{"formula": "a-SiO₂ with 4.1 Si-CH₃ groups/nm²", "case": "etch step (*O)2Si(CH3)2 + HF(g) + H2O(g) → (*O)2SiF(CH3) + CH4(g) + H2O(g) (HF replacing CH3, with H2O as the proton's relay), at the Si that starts bonded to O at 1.64, O at 1.65, C at 1.84 and C at 1.85 Å, whose 1.85 Å bond breaks, 1.45 nm² cell", "xc": "HSE06-D3(BJ)//r2SCAN+rVV10 with a CCSD(T) cluster correction", "remark": "not checked against measurements; one patch of a glass that a learned potential made; one site of one small amorphous model", "co-adsorption energy of both molecules before reaction (negative if bound) [eV]": -0.86}
{"formula": "klockmannite CuSe", "case": "r2SCAN structure", "xc": "LAK", "mean Fermi velocity [×10⁵ m/s]": 5.26}